r2SCAN-D4/SMD//B3LYP-D4 predicts that the aqueous cleavage of the Al-N bond of Al(OH)2(H2O)-NHAl(OH)2(H2O) (a cluster model of AlN) by HO2⁻ (keeping its O-O bond) (3 further explicit waters, etchant at 1 mol/L, a path on which the metal first binds the new group) (remark: this method missed its lab check; the metal has fewer neighbors than in many solids, so may react far more easily than its film; the metal may hold too few waters; ωB97M-V's barriers on metals are below measured ones; forms with a further bridge, which can be much lower, were left out) has a Gibbs energy barrier at 25 °C (largest rise from the reactants or any minimum reached first) of 62.3 kJ/mol and a log10 of the Eyring rate per bond in s⁻¹ (25 °C, 1 mol/L of etchant) of 1.9.
rev-vdW-DF2 on r2SCAN+rVV10 geometries predicts that single molybdenum adatom on suspended monolayer MoS2 (1H polytype) without defects (remark: the same calculation in r2SCAN+rVV10 missed its lab check; the saddle is unconfirmed) has an energy relative to the free atom (at the transition state for passing through) of 0.16 eV.
PBE0-D3(BJ)//ωB97X-D3(BJ) gives the gas-phase reaction e + GeHBr → GeH + Br⁺ + 2e (remark: not checked against measurements) a thermochemical threshold energy at 0 K of 15.25 eV.
r2SCAN+rVV10 gives HCl on amorphous Si3N4 (4.3 F and 4.3 NH per nm²) (non-dissociative adsorption, θ = 0.86 nm⁻²) (remark: one small patch, and a learned potential made the glass; the surface is metastable, as it has a lower form) a net Bader charge on the adsorbate of -0.08 e and a vacuum level shift on adsorption of 0.52 eV.
PBEsol + non-self-consistent spin-orbit coupling on rescaled r2SCAN geometries predicts that a suspended (111)-oriented film, 1.77 nm in thickness, of cubic ruthenium monosilicide (RuSi) [Pm-3m, cubic] (21 atomic layers, Si-terminated on both sides, T = 300 K, transport along [1-21]) (remark: not checked against measurements) has a ballistic conductance per width of 9.33 G₀/nm, a ballistic conductance per cross-sectional area of 0.410 ×10¹⁵ S/m², a ratio to the bulk's ballistic conductance per area of 0.945 and a ratio to the bulk's conductivity (at the same constant relaxation time) of 0.692.
r2SCAN+rVV10 predicts that Hf0.5Zr0.5O2 with the monoclinic P21/c structure, Nd acceptors on 18.8% of the cation sublattice, O-site vacancies (4.69%) providing charge compensation (fully relaxed, single Hf13Zr13Nd6O61 SQS) (remark: not checked against measurements; a more distorted form of the stress-free monoclinic phase is lower) has a Hill bulk modulus of 169 GPa and a Hill shear modulus of 76 GPa.
transition-state theory on r2SCAN+rVV10 gives the reaction [C2F3O2]* + Ru(EtCp)2 → EtCp* + [C2F3O2]Ru(EtCp)* (Ru(EtCp)2 = bis(ethylcyclopentadienyl)ruthenium) at a full inhibitor layer of CF3COOH (bound by CF3COOH → C2O2F3* + ½ H2; 5.6 per nm²), less one molecule per cell, on clean (100) surface of TiN (at a gas pressure of 10 Pa, in a 1.78 nm² simulation cell) (remark: not checked against measurements; a lower path may exist; from a constrained structure, not a true saddle; with estimated vibrations) a Arrhenius activation energy of the reaction from the adsorbed state (250 °C) of 4.89 eV, a log10 of the prefactor of the reaction from the adsorbed state in s⁻¹ (250 °C) of 13.5, a log10 of the rate constant of the reaction from the adsorbed state in s⁻¹ (250 °C) of -33.6 and a log10 of the reaction probability per collision (250 °C) of -46.4.
RPBE//rev-vdW-DF2 predicts that the conversion of adsorbed N2H4 and adsorbed bromine into adsorbed NH2NH and adsorbed HBr on Mo(111) has an activation barrier from the separately adsorbed reactants of 1.56 eV.
ωB97M-V//r2SCAN+rVV10 predicts that the reaction O-H* + SiH3(NiPr2) → O-SiH3* + HNiPr2 (first ligand exchange) on hydroxylated α-cristobalite SiO2(101) with 4.9 single silanols per nm² (1.63 nm² supercell) (remark: r2SCAN+rVV10 missed its lab check on barriers) has an activation barrier (from the adsorbed state) of 0.32 eV, a transition-state energy (relative to the separated reactants) of -0.50 eV, a reverse barrier (from the adsorbed products) of 0.74 eV and an overall barrier (largest rise from any state to a later one, desorption included) of 0.50 eV.
transition-state theory on r2SCAN+rVV10 gives the reaction O-H* + Hf(MeCp)2Me2 → O-Hf(MeCp)Me2* + MeCpH (Hf(MeCp)2Me2 = dimethylbis(methylcyclopentadienyl)hafnium) at a full inhibitor layer of acetic acid (bound by AcOH + OH* → C2H3O2* + H2O; 6.7 per nm²), less one molecule per cell, on amorphous HfO2 with 6.7 OH per nm² (1.19 nm² cell, gas at 10 Pa) (remark: not checked against measurements; a higher saddle may lie on the way; a surface atom is drawn up, over an unknown barrier; from a constrained structure, not a true saddle; one patch of a glass that a learned potential made; the true top may be higher; with estimated vibrations) a log10 of the prefactor of the reaction from the adsorbed state in s⁻¹ (250 °C) of 11.9 and a log10 of the rate constant of the reaction from the adsorbed state in s⁻¹ (250 °C) of -10.2.
transition-state theory on rev-vdW-DF2//r2SCAN+rVV10 predicts that the reaction [C3H7Cl2Si]* + HfCp(NMe2)3 → NMe2* + [C3H7Cl2Si]Hf(C5H5)(NMe2)2* (HfCp(NMe2)3 = (cyclopentadienyl)tris(dimethylamido)hafnium) at a full inhibitor layer of trichloro(propyl)silane (bound by Si(nPr)Cl3 → SiC3H7Cl2* + Cl*; 2.0 per nm²) on bare Cu(111) slab (at a gas pressure of 10 Pa, in a 1.48 nm² simulation cell) (remark: not checked against measurements; an unconfirmed saddle; with estimated vibrations) has a log10 of the rate constant of the reaction from the adsorbed state in s⁻¹ (250 °C) of -2.2.
RPBE ΔSCF on r2SCAN+rVV10 geometries gives a surface Rh atom (bonded to 9 Rh, and to F of the adsorbate; level with the adsorbate-free surface's top heavy atom; one of 3 alike) beside adsorbed atomic F on Rh(111) (clean surface) (adsorption density 1.01 nm⁻²) (remark: its lab check passed, but had no case like this) a core-level Rh 3d5/2 binding energy (from the Fermi level, calibrated to one measured line) of 306.83 eV and a core-level Rh 3d5/2 binding-energy shift (relative to the substrate's own line) of -0.39 eV.
PBEsol predicts that zinc-blende boron phosphide [F-43m, cubic] has an on-site force constant of P (in any direction) of 22.4 eV/Å².
r2SCAN predicts that a Zn atom (bonded to 4 O; 3.82 Å from the defect) at an O vacancy holding two H (charge 0; as two H on metals; the missing O was bonded to 1 In, 1 Ga and 2 Zn; nearest metals Ga at 1.9 Å, Zn at 2.2 Å, In at 2.4 Å, Zn at 2.5 Å and Ga at 3.5 Å) in amorphous InGaZnO4 generated with a cooling rate of 3 K/ps (remark: not checked against measurements; a learned potential made the glass; with the core hole its sign may differ) has an initial-state Zn 1s binding-energy shift (relative to its element's mean in the defect-free film) of 0.16 eV and an initial-state Zn 1s binding-energy shift (relative to the same atom without the defect) of 0.02 eV.
rev-vdW-DF2 gives CH3CCHC(CH2)O* → CH3CCHCCH2* + O* on Al/Co-terminated CoAl(110) (remark: not checked against measurements) a reaction energy (each species adsorbed separately) of -0.65 eV.
r2SCAN gives amorphous In-Si-Zn oxide (In:Si:Zn = 3:1:2) (remark: a learned potential made the glass; not checked against measurements) a share of In atoms with coordination number 4 of 1 %, a share of In atoms with coordination number 5 of 43 %, a share of In atoms with coordination number 6 of 54 % and a share of In atoms with coordination number 7 of 2 %.
r2SCAN+rVV10 gives the reaction Si-N + HF → Si-F + H-N of one molecule with one Si-N bond in SiBCN glass (H atomic fraction 8%, model stoichiometry Si28B24N54C8H10) (one bond picked for low TS energy, r = 1.8 Å, attacked Si coordination: 3 N + 1 C, leaving N coordination: 3 Si (100°, 107° to the bond)) (remark: this method missed its lab check on reaction energies; the glass is a bond-switching model; this glass's gap and easiest reactions may be those of defects; the attacked bond doesn't fully break) a reaction energy (from the free gas and the empty glass, negative if favourable) of -1.00 eV.
B3LYP-D4/C-PCM predicts that the second intermediate (INT2) in Si-N bond cleavage by HF2⁻(aq) in silicon nitride represented by the cluster Si(NHSiH3)2(NH2)-NHSiH3 (3 further explicit waters, etchant at 1 mol/L, associative path; at this point: adduct) has a Si-N distance (bond to the leaving group) of 1.853 Å, a Si-F distance (new bond) of 1.745 Å and an angle between the new bond and the bond to the leaving group of 89 degrees.
HSE06 on r2SCAN geometries predicts that an O atom (bonded to 2 Ga and 1 Zn; 2.90 Å from the defect) at interstitial H (charge +1; as a hydroxyl; nearest metals Ga at 2.4 Å, Ga at 2.6 Å, In at 2.6 Å, Ga at 2.8 Å and Ga at 2.9 Å) in amorphous 1:4:1 indium-gallium-zinc oxide (remark: such values missed their lab check; a learned potential made the glass; includes a lasting rearrangement of the glass) has a quadrupole coupling C_Q of ¹⁷O of 4.75 MHz.
PBEsol on r2SCAN+rVV10 geometries gives a rutile TiO2/ZrO2 (110) superlattice (alternating 1 and 3 cation layers, stress-free, space group Pm, axes of the ideal rutile cell with a ≤ b) (remark: this method missed its lab check) an optical permittivity along a of 5.23, an optical permittivity along b of 5.23 and an optical permittivity along c of 5.77.
HSEsol gives an Al substitutional on Sn in rutile tin dioxide (most stable configuration of each charge state) (remark: the supercell may bias an open shell's anisotropy; not checked against measurements) a slope of the formation energy with tensile biaxial strain in the (001) plane (charge +1, Fermi level at the valence band top) of 69 meV/%, a slope of the formation energy with tensile strain under uniaxial stress along [100] (charge +1, Fermi level at the valence band top, minimum over orientations) of 10 meV/% and a slope of the formation energy with tensile strain under uniaxial stress along [100] (charge +1, Fermi level at the valence band top, maximum over orientations) of 18 meV/%.
G₀W₀@r2SCAN + r2SCAN+rVV10 relaxation energies gives a Ru substitutional on In in zinc-blende indium phosphide (remark: less sure for a partly filled d or f shell; not converged with the cell's size; not checked against measurements) a transition level above valence band (+1/0) of 0.96 eV.
HSE06 predicts that the Mo interstitial in germanium-I (atoms exchanged with reservoirs of the pure elements) (remark: an unsure finite-size correction; a lower state may be missing; a hybrid suits this metal reservoir poorly; not checked against measurements) has a formation energy with Fermi level in mid gap of 3.86 eV, a most stable charge with Fermi level in mid gap of 1 e, a formation energy with Fermi level at valence band top (charge +1) of 3.48 eV and a formation energy with Fermi level at valence band top (charge 0) of 3.87 eV.
ωB97M-V//ωB97X-D3(BJ) gives the gas-phase dissociation BH2(OEt)⁺ → BH(OEt) + H⁺ (remark: not checked against measurements) a dissociation energy at 0 K of 7.82 eV.
HSE06-D3(BJ)//r2SCAN+rVV10 predicts that the reaction MoO2Cl2 → MoOCl2* + O* on Si(100)-(2×1), with one H on each dimer atom (1.18 nm² cell) (remark: r2SCAN+rVV10 missed its lab check on barriers; a spin crossing wasn't calculated; a structure isn't fully relaxed; the path was followed in a higher electronic state) has a transition-state energy (relative to the separated reactants) of 0.54 eV.
ωB97M(2)//PBE0-D3(BJ) predicts that the gas-phase reaction TiEt(NMe2)3 → Ti(NMe2)3 + Et has a bond dissociation enthalpy at 298 K of 259.8 kJ/mol.
RPBE//rev-vdW-DF2 gives the reaction MoF* + H* → Mo* + HF* on Mo/Si-terminated tetragonal MoSi2(110) (remark: the saddle is only one stage's, and another may be higher; DFT didn't follow the whole path; the top lies below the separated reactants or products) an activation barrier from the separately adsorbed reactants of 1.69 eV.
LDA gives wurtzite GaN doped with 41.7% Sc on the cation sites, with the dopants aligned in continuous columns along the c axis (monodomain state, Ga28Sc20N48 cell at its equilibrium lattice parameters) (remark: the same calculation in r2SCAN+rVV10 missed its lab check) a piezoelectric constant d33 of 18.3 pm/V, a piezoelectric constant d31 of -6.9 pm/V, a piezoelectric constant d15 of -3.5 pm/V and a piezoelectric constant d33,f of a clamped film (along c) of 9.64 pm/V.
r2SCAN+rVV10 predicts that single Zn atom on free-standing graphene with a six-atom vacancy (one ring removed) whose 6 edge atoms are each terminated by one F (TS for passing through the sheet) has a distance from the sheet's mid-plane of 0.57 Å, a Bader charge of Zn of 1.38 e, a shortest Zn-F distance of 2.00 Å and a deformation energy of the sheet of 0.96 eV.
ωB97M-V/SMD//B3LYP-D4 with no outer waters predicts that [VF4(H2O)2]⁻(aq) (octahedral triplet, two unpaired electrons) has a HOMO energy of -8.469 eV, a LUMO energy (may be a diffuse state) of 0.731 eV, a continuum solvation energy of -370.7 kJ/mol and a dipole moment (about the center of mass) of 13.82 D.
r2SCAN gives rhombohedral InGaZnO4 (R3m) with Lu substituting for 25% of the Zn (3.1×10²¹ dopants per cm³) (crystal with Ga and Zn in separate layers, periodic array of neutral dopants, at the undoped r2SCAN lattice, site symmetry 3m) (remark: not checked against measurements) a mean nearest-neighbor distance of Lu of 2.068 Å, a shortest nearest-neighbor distance of Lu of 2.067 Å, a longest nearest-neighbor distance of Lu of 2.071 Å, a displacement of Lu from the lattice site of 0.04 Å and a mean nearest-neighbor distance of the replaced atom in the undoped host of 1.987 Å.
B2GP-PLYP-D3(BJ)//ωB97X-D3(BJ) gives the gas-phase dissociation W(iPr)Cl5 → W(iPr)Cl4 + Cl (remark: not checked against measurements) a bond dissociation energy at 0 K of 2.11 eV.